r²SCAN with HSE06's shift gives non-crystalline As25Se75 (remark: a learned potential made the glass) a refractive index (1550 nm) of 2.730.
r²SCAN with HSE06's shift gives non-crystalline Al2O3–SiO2–TiO2–La2O3 (42.6 mol% Al2O3, 36.8 mol% SiO2, 16.2 mol% TiO2, 4.4 mol% La2O3) (remark: a learned potential made the glass) a computed Tauc-plot optical bandgap of 4.28 eV and a refractive index (633 nm) of 1.731.
r²SCAN gives non-crystalline SnO2–ZnO–Al2O3 (62.2 mol% SnO2, 34.2 mol% ZnO, 3.6 mol% Al2O3) (remark: a learned potential made the glass) a zero-frequency dielectric constant of 14.4.
r²SCAN with HSE06's shift gives non-crystalline Se39S35Ge26 (remark: a learned potential made the glass) a refractive index (1550 nm) of 2.253.
r²SCAN predicts that non-crystalline As40Se35Ge25 (remark: a learned potential made the glass) has a zero-frequency dielectric constant of 13.2.
r²SCAN gives non-crystalline Si0.66La0.17Y0.17O1.07N0.5 (remark: a learned potential made the glass) a zero-frequency dielectric constant of 11.0.
a learned potential predicts that non-crystalline Mg0.54Si0.37Ta0.09O0.75N0.5 has a ρ_mass of 3.596 g cm⁻³, a number of atoms per unit volume of 82.91 atoms/nm³ and a mean cation co-ordination number of 4.515.
r²SCAN with HSE06's shift gives non-crystalline Al0.58Si0.35Ba0.07O0.82N0.55 (remark: a learned potential made the glass) a computed Tauc-plot optical bandgap of 4.79 eV and a refractive index (633 nm) of 1.814.
r²SCAN+rVV10 gives amorphous Ge29Se71 (remark: a learned potential made the glass) a mass density ρm of 4.091 g cm⁻³, a modulus of elasticity in tension of 13.7 GPa, an average atomic coordination of 2.58, a mean nearest-neighbour bond distance of 2.377 Å and a formation energy of -0.179 eV/atom.
HSE06 predicts that non-crystalline S52.8Ge22Se13.2Si7Sb5 (remark: a learned potential made the glass) has a computed Eg (without band tails) of 2.81 eV.
r²SCAN with HSE06's shift predicts that non-crystalline ZnO–SiO2–SnO2–Ga2O3 (54.3 mol% ZnO, 21.3 mol% SiO2, 18.1 mol% SnO2, 6.4 mol% Ga2O3) (remark: a learned potential made the glass) has a refractive index (633 nm) of 1.853.
r²SCAN with HSE06's shift gives non-crystalline Si0.67Al0.33O0.88N0.64 (remark: a learned potential made the glass) a computed Tauc-plot optical bandgap of 5.06 eV and a refractive index (633 nm) of 1.768.